First-principles data

At the DFT-r2SCAN level, Gd₂Ti₂O₇ pyrochlore shows a vibrational free energy (50 K) of 61 meV/atom, a vibrational free energy (100 K) of 59 meV/atom, a vibrational free energy (200 K) of 47 meV/atom, a vibrational free energy (298 K) of 28 meV/atom, a vibrational free energy (600 K) of -68 meV/atom and a vibrational free energy (1000 K) of -251 meV/atom.

According to DFT-r2SCAN, Li2ZrTeO6 in R3 has a vibrational free energy (50 K) of 72 meV/atom, a vibrational free energy (100 K) of 71 meV/atom, a vibrational free energy (200 K) of 65 meV/atom, a vibrational free energy (298 K) of 51 meV/atom, a vibrational free energy (600 K) of -26 meV/atom and a vibrational free energy (1000 K) of -182 meV/atom.

At the DFT-r2SCAN level, B2 ScRh shows a vibrational free energy (50 K) of 33 meV/atom, a vibrational free energy (100 K) of 30 meV/atom, a vibrational free energy (200 K) of 13 meV/atom, a vibrational free energy (298 K) of -14 meV/atom, a vibrational free energy (600 K) of -140 meV/atom and a vibrational free energy (1000 K) of -368 meV/atom.

According to r2SCAN+rVV10, monoclinic B2 F8 Mg1 in C2/m has a vibrational free energy (50 K) of 86 meV/atom, a vibrational free energy (100 K) of 84 meV/atom, a vibrational free energy (200 K) of 73 meV/atom, a vibrational free energy (298 K) of 57 meV/atom, a vibrational free energy (600 K) of -27 meV/atom and a vibrational free energy (1000 K) of -190 meV/atom.

According to DFT-r2SCAN, hexagonal Au1 Ir1 S2 in P6₃/mmc has a vibrational free energy (50 K) of 44 meV/atom, a vibrational free energy (100 K) of 40 meV/atom, a vibrational free energy (200 K) of 24 meV/atom, a vibrational free energy (298 K) of -2 meV/atom, a vibrational free energy (600 K) of -121 meV/atom and a vibrational free energy (1000 K) of -337 meV/atom.

According to DFT-r2SCAN, Cu2MgO4 in I41/a has a vibrational free energy (50 K) of 72 meV/atom, a vibrational free energy (100 K) of 71 meV/atom, a vibrational free energy (200 K) of 63 meV/atom, a vibrational free energy (298 K) of 49 meV/atom, a vibrational free energy (600 K) of -28 meV/atom and a vibrational free energy (1000 K) of -187 meV/atom.

According to DFT-r2SCAN, Ga1 N1 has a vibrational free energy (50 K) of 78 meV/atom, a vibrational free energy (100 K) of 77 meV/atom, a vibrational free energy (200 K) of 71 meV/atom, a vibrational free energy (298 K) of 57 meV/atom, a vibrational free energy (600 K) of -16 meV/atom and a vibrational free energy (1000 K) of -168 meV/atom.

According to r2SCAN+U, rhombohedral Mo1 O6 Y3 in R-3 has a vibrational free energy (50 K) of 61 meV/atom, a vibrational free energy (100 K) of 60 meV/atom, a vibrational free energy (200 K) of 51 meV/atom, a vibrational free energy (298 K) of 35 meV/atom, a vibrational free energy (600 K) of -52 meV/atom and a vibrational free energy (1000 K) of -224 meV/atom.

At the r2SCAN+U level, orthorhombic Mn1 O4 S1 in Cmcm shows a vibrational free energy (50 K) of 90 meV/atom, a vibrational free energy (100 K) of 88 meV/atom, a vibrational free energy (200 K) of 79 meV/atom, a vibrational free energy (298 K) of 64 meV/atom, a vibrational free energy (600 K) of -15 meV/atom and a vibrational free energy (1000 K) of -172 meV/atom.

At the r2SCAN+U level, orthorhombic Co1 O4 P1 in Pnma shows a vibrational free energy (50 K) of 90 meV/atom, a vibrational free energy (100 K) of 89 meV/atom, a vibrational free energy (200 K) of 82 meV/atom, a vibrational free energy (298 K) of 70 meV/atom, a vibrational free energy (600 K) of -1 meV/atom and a vibrational free energy (1000 K) of -146 meV/atom.

At the DFT-r2SCAN level, CeSiO4 in I41/amd shows a vibrational free energy (50 K) of 78 meV/atom, a vibrational free energy (100 K) of 77 meV/atom, a vibrational free energy (200 K) of 69 meV/atom, a vibrational free energy (298 K) of 55 meV/atom, a vibrational free energy (600 K) of -24 meV/atom and a vibrational free energy (1000 K) of -182 meV/atom.

According to DFT-r2SCAN, orthorhombic S3 Sc1 Y1 in Pnma has a vibrational free energy (50 K) of 39 meV/atom, a vibrational free energy (100 K) of 36 meV/atom, a vibrational free energy (200 K) of 21 meV/atom, a vibrational free energy (298 K) of -4 meV/atom, a vibrational free energy (600 K) of -123 meV/atom and a vibrational free energy (1000 K) of -339 meV/atom.